Simulation summary

## monoclinic HfO2 (space group P21/c), interstitial Co, net spin 1 μB at charge -2 and 0 μB at charge -3
DFT-r2SCAN results
remark: one charge is never the lowest (negative U); may be a broken-symmetry spin state
mass-weighted displacement ΔQ between the charge states (-2/-3): 2.93 amu^½ Å
largest displacement of an atom between the charge states (-2/-3): 0.16 Å

## diamond cubic Si (space group Fd-3m), interstitial B, net spin 1 μB at charge 0 and 0 μB at charge -1
DD-r²SCAN results
remark: one charge is never the lowest (negative U)
mass-weighted displacement ΔQ between the charge states (0/-1): 2.09 amu^½ Å
largest displacement of an atom between the charge states (0/-1): 0.25 Å

## quartz (O2Si) (space group #154), point defect Hg_{Si}, total magnetization (μB): 0 for q = 0, 1 for q = -1, metastable minimum for q = 0
DFT-HSE06 results
mass-weighted displacement ΔQ between the charge states (0/-1): 10.45 amu^½ Å
largest displacement of an atom between the charge states (0/-1): 0.59 Å

## 4H-CSi, point defect Co_{i}, spin magnetic moments of 1 and 0 μB in charge states 0 and -1, respectively
HISS results
remark: one charge is never the lowest (negative U)
mass-weighted displacement ΔQ between the charge states (0/-1): 0.81 amu^½ Å
largest displacement of an atom between the charge states (0/-1): 0.05 Å

## beta-N4Si3, point defect Pd_{Si}, spin magnetic moments of 1 and 2 μB in charge states +1 and 0, respectively
HISS results
remark: the spin is unsure
mass-weighted displacement ΔQ between the charge states (+1/0): 1.48 amu^½ Å
largest displacement of an atom between the charge states (+1/0): 0.15 Å